Computed values

Al3Ni2 [P-3m1], Bi diffusion by exchange with a vacancy, replacing aluminum, with an aluminum-site vacancy as its partner; optB86b-vdW on r²SCAN geometries (remark: not checked against measurements; the host rearranges differently round the pair and the lone vacancy; in the lowest pair an atom of Ni has filled the Al vacancy and left its own site empty); solute–vacancy binding energy (positive = attractive): 1.26 eV